Simulation summary

Zr2TiS5Se (space group Cm, #8) | rVV10 | directionally averaged hole effective mass (harmonic mean): 0.631 m_0
Sc2S3 (space group C2/m) | RS-DDH | theoretical lowest direct bandgap: 2.550 eV [experiment: Sc2S3 (Fddd): band gap = 2.8 eV]
MgScCuPt (space group P4mm, #99) | PBEsol | intrinsic resistivity at 300 K: 14.6 μΩ cm
HfTi2S6 (space group P-31m, #162) | HSE06+D3(BJ) | lowest optical-branch frequency at the BZ center (negative for an imaginary mode): 74.94 1/cm
Sc3Ir2Cu (space group Cmmm) | r2SCAN | cell parameter a: 4.595 Å | unit cell dimension b: 13.81 Å | c lattice constant: 3.158 Å | theoretical density: 9.661 g/cc | average nearest-neighbor distance: 2.783 Å
C49 TiSi2 | PBEsol+DMFT | maximum long-time d-shell magnetic moment in the paramagnetic phase: 0.036 μB | maximum instantaneous local moment of a d shell: 1.633 μB | quasiparticle mass enhancement factor m*/mb: 1.099
ordered Sc2Se2.5S0.5 (space group Pm, #6) | r2SCAN | total (electronic + ionic) dielectric constant: 17.0
Hf2ZrTa3Ti6 (space group Cmmm, #65) | r2SCAN | volume per atom: 18.8 Å³/atom
zinc-blende CdSe (space group F-43m, #216) | PBE0 | theoretical VBM–CBM gap: 1.89 eV [experiment: band gap = 1.7 eV (sphalerite, 300 K, direct)]
InSiS3 (space group P-31m, #162), -0.5% (0001) biaxial strain | rVV10 (remark: without LO-TO splitting) | highest optical phonon frequency at Γ: 552 1/cm
SiBr2Cl (space group C2/m, #12), at 2 GPa | evGW@r2SCAN | theoretical VBM–CBM gap: 7.15 eV
MoNi2Al (space group P4/mmm, #123), +4.5% shear, axes [110] and [001] | HSE06 | density of states within about 0.2 eV of the Fermi energy: 0.597 states/eV per atom | Fermi-surface average of vF: 4.511 10⁵ m/s | E_strain: 11.27 meV atom⁻¹ | shear stress τ: 6.651 GPa
Na2GeClBr3 (space group Immm, #71) | PBEsol | ΔEf: -1.19 eV per atom
chalcopyrite CuGaSe2, at 1 GPa | r2SCAN | cell parameter a: 5.582 Å | c lattice constant: 11.05 Å | theoretical density: 5.618 g/cc | average nearest-neighbor distance: 2.402 Å | shortest bond length from Ga to its first coordination sphere: 2.422 Å | longest Ga–neighbour distance in the first coordination sphere: 2.422 Å [experiment: CuGaSe2 (chalcopyrite, I-42d) at ambient pressure: a = 5.618, c = 11.01 Å (298 K), density = 5.57 g/cm³ (X-ray density, X-ray diffraction)]
SrMo2O4 (space group I4_1/amd, #141) | PBEsol | ΘD (elastic): 350.6 K
RhSn2 (space group I4/mcm), +3% biaxial strain in the (110) plane, other dimensions held | MACE-MPA-0 (machine-learned potential) | E_strain: 25.73 meV atom⁻¹ | average of the two in-plane principal stresses (tension taken as positive): 6.195 GPa
ordered Zr0.25Ti0.75Cu (space group P4mm, #99) | r2SCAN | theoretical VBM–CBM gap: 0.00 eV
HfSe2 (space group Pca21) | MACE-MPA-0 (machine-learned potential) | volume per atom: 23.1 Å³/atom
Ca4As2HBr (space group R-3m, #166) | r2SCAN | directionally averaged hole effective mass (harmonic mean): 0.778 m_0
Cr3Si-type Nb3Rh | HSE03+SOC | theoretical VBM–CBM gap: 0.00 eV [experiment: band gap = 0 eV (A15, a metal, no gap)]
Ag2CuSbSe4 (space group I-4) | GAM | ΔEf: -0.11 eV per atom
ordered In0.5Ga0.5P0.25Sb0.75 (space group Cm, #8), at 6 GPa | HSE06 | theoretical lowest direct bandgap: 1.204 eV
ordered Na0.5Li1.5BeS2 (space group Cm, #8) | r2SCAN | lowest optical-branch frequency at the BZ center (negative for an imaginary mode): 67.43 1/cm
NiAu7 (space group Fm-3m) | EAM (force field) | arithmetic mean of the Voigt and Reuss shear moduli: 33.38 GPa | E_VRH: 93.97 GPa | elastic constant C11: 193.3 GPa | elastic constant C12: 157.1 GPa | elastic constant C44: 50.29 GPa | Poisson's ratio (Hill): 0.407
CdAl4P4Te (space group R3m, #160), under uniaxial strain of +2% in the [11-20] direction, other dimensions fixed | HISS | theoretical VBM–CBM gap: 1.06 eV
ZnMoN2 (space group P6_3mc, #186), +1% (10-10) biaxial strain | PBEsol | volume per atom: 10.5 Å³/atom
K2HfF4BrCl (space group Cm, #8) | DD-PBE0 | theoretical VBM–CBM gap: 9.05 eV
BaN6 (space group Fddd, #70) | HISS | volume per atom: 17.3 Å³/atom
wurtzite SiC, uniaxially strained by -3% along [0001] | r2SCAN | mean lateral strain ε_lat: 0.264 %
MgLa2HfO6 (space group R-3, #148) | LDA+U (remark: without LO-TO splitting) | highest optical phonon frequency at Γ: 729 1/cm
InMoO4F (space group C2/m), -3% uniaxial strain along [001] | HSE06+BSE | ground-state direct-exciton binding energy: 2.165 eV | energy of the first bright exciton: 3.879 eV | index of refraction at 589 nm (excitons included): 1.831
Sr2SeTe (space group P4/mmm) | HSE06 | theoretical VBM–CBM gap: 2.70 eV